Simulation summary

Crystal, Case, Functional, Remark, Result
a-Al₂O₃ functionalized with OH at 7.2 groups/nm², "surface O atom (bonded to H and 2 Al; donating an H bond to O; 2.5 Å below the adsorbate-free surface's top heavy atom) beside the adsorbed product of the step O-H* + Si2Cl6 → O-Si(SiCl3)Cl2* + HCl (SiCl3 = trichlorosilyl), areal coverage of 0.90 per square nanometer", HSE06 ΔSCF on r2SCAN+rVV10 geometries, "its lab check passed, but had no case like this; one small patch, and a learned potential made the glass; the surface is metastable, as it has a lower form; the product may have lower forms", "core-level O 1s binding energy (from the vacuum level of the adsorbate-free surface, calibrated to one measured line) 537.64 eV; core-level O 1s binding-energy shift (relative to the substrate's own line) 1.65 eV"
fluorinated wurtzite ZnO(101̄0) with 11.9 F per nm², "surface O atom (bonded to H and 3 Zn; donating an H bond to O; 1.8 Å below the adsorbate-free surface's top heavy atom) beside reacted acetylacetone (enol) (split into C5H7O2 (on Zn) and H (on O)), areal coverage of 0.75 per square nanometer", HSE06 ΔSCF on r2SCAN+rVV10 geometries, "its lab check passed, but had no case like this; the surface is metastable, as it has a lower form; other products may be lower", "core-level O 1s binding energy (from the vacuum level of the adsorbate-free surface, calibrated to one measured line) 538.56 eV; core-level O 1s binding-energy shift (relative to the substrate's own line) 1.32 eV"
"hydroxylated anatase TiO2(001), with 4.7 terminal OH per nm²", "O atom (in Br2HOTi; bonded to H and Ti, and to Ti of the surface) of the adsorbed product of the step O-TiBr3* + H2O → O-TiBr2(OH)* + HBr (earlier: TiBr4 binds at O-H and loses Br as HBr), coverage 0.78 per nm²", r2SCAN ΔSCF on r2SCAN+rVV10 geometries, "its lab check passed, but had no case like this; the real surface's full reconstruction is left out; the product may have lower forms", "core-level O 1s binding energy (from the vacuum level of the adsorbate-free surface, calibrated to one measured line) 537.29 eV; core-level O 1s binding-energy shift (relative to the substrate's own line) 1.64 eV; initial-state part of the O 1s shift (relative to the substrate's own line) 0.35 eV; final-state (screening) part of the O 1s shift (relative to the substrate's own line) 1.29 eV"
clean (111) surface of Cu₂O, "surface O atom (bonded to 3 Cu, and to Si of the adsorbate; 0.2 Å above the adsorbate-free surface's top heavy atom) beside reacted Si2Cl6 (split into Cl4Si2 (on Cu and O) and 2 × Cl (on Cu)), areal coverage of 0.81 per square nanometer", PBEsol ΔSCF on r2SCAN+rVV10 geometries, "its lab check passed, but had no case like this; another termination may be more stable; the surface is metastable, as it has a lower form; other products may be lower", "core-level O 1s binding energy (from the vacuum level of the adsorbate-free surface, calibrated to one measured line) 536.77 eV; core-level O 1s binding-energy shift (relative to the substrate's own line) 0.77 eV"
bare (0001)-oriented β-Si₃N₄ surface, "O atom (in C12H9Co2O6; bonded to C, and to Si of the surface; O-C 1.23 Å, O-surface Si 1.74 Å) of reacted dicobalt hexacarbonyl tert-butylacetylene (split into C12H9Co2O6 (on N and Si) and H (on N)), areal coverage of 0.67 per square nanometer", r2SCAN ΔSCF on r2SCAN+rVV10 geometries, "its lab check passed, but had no case like this; the surface is metastable, as it has a lower form; other products may be lower", "core-level O 1s binding energy (from the vacuum level of the adsorbate-free surface, calibrated to one measured line) 539.15 eV"
"amorphous Si₂N₂O terminated with 1.7 NH₂, 3.4 OH and 3.4 NH per nm²", "O atom (in C2HF3O2; bonded to H and C; accepting an H bond from O) of reacted CF3COOH (inserted into a surface Si-N bond), areal coverage of 0.85 per square nanometer", PBEsol ΔSCF on r2SCAN+rVV10 geometries, "its lab check passed, but had no case like this; one small patch, and a learned potential made the glass; the surface is metastable, as it has a lower form; other products may be lower", "core-level O 1s binding energy (from the vacuum level of the adsorbate-free surface, calibrated to one measured line) 538.69 eV; core-level O 1s binding-energy shift (relative to the substrate's own line) 2.35 eV"
"hydroxylated MgO(111), with 13.1 bridging OH per nm²", "surface O atom (bonded to H and 3 Mg, and to In of the adsorbate; donating 2 H bonds to O; 0.2 Å above the adsorbate-free surface's top heavy atom) beside intact adsorbed InMe3, coverage 1.09 per nm²", HSE06 ΔSCF on r2SCAN+rVV10 geometries, "its lab check passed, but had no case like this", "core-level O 1s binding energy (from the vacuum level of the adsorbate-free surface, calibrated to one measured line) 534.23 eV; core-level O 1s binding-energy shift (relative to the substrate's own line) 2.15 eV"
α-cristobalite SiO2(101) with 4.9 single silanols per nm², "O atom (in C6H15O6Si; bonded to C and Si; accepting an H bond from O; one of 3 alike) of the adsorbed product of the step O-Si(OEt)3* + O3 → O-Si(OEt)2(OCHMe-OOOH)* (earlier: Si(OEt)4 binds at O-H and loses OEt as EtOH), coverage 0.61 per nm²", r2SCAN ΔSCF on r2SCAN+rVV10 geometries, "its lab check passed, but had no case like this; the product may have lower forms", "core-level O 1s binding energy (from the vacuum level of the adsorbate-free surface, calibrated to one measured line) 538.40 eV; core-level O 1s binding-energy shift (relative to the substrate's own line) 0.43 eV; initial-state part of the O 1s shift (relative to the substrate's own line) 0.50 eV; final-state (screening) part of the O 1s shift (relative to the substrate's own line) -0.07 eV"